DFT results

According to LAK on r2SCAN geometries, a Ga atom (bonded to 5 O; to 4 O without the defect; 3.79 Å from the defect) at an O vacancy (charge +2; the missing O was bonded to 1 Ga and 2 Zn; nearest metals Zn at 2.0 Å, Zn at 2.0 Å, Ga at 2.6 Å, Ga at 2.9 Å and In at 3.7 Å) in amorphous InGaZnO4 (remark: such values missed their lab check; a learned potential made the glass; includes a lasting rearrangement of the glass; the sign means little, as η is near 1) has a NQCC C_Q for Ga-71 of 22.2 MHz.
At the ωB97M-V//r2SCAN+rVV10 level, the reaction OH* + HCOOH → O2CH* + H2O on amorphous SiO2 with 4.1 OH per nm² (1.45 nm² cell) (remark: not checked against measurements; one patch of a glass that a learned potential made; other bonds change too; the slab has a lower form) shows an adsorbed-product state energy with respect to the isolated reactants of -0.41 eV, an energy of the separated products relative to the separated reactants of 0.07 eV and a product desorption energy of 0.49 eV.